Q: What does GAM give for InHBr (Immm)?
A: The volume is 33.1 Å³ per atom.